Simulation summary

compound & case & method & E$_{surf}$ [J/m2] \\
\hline
(11-20) O3-type sodium titanium disulfide surface & 6.9 Å slab & SevenNet-l3i5 (machine-learned potential) & 0.44 \\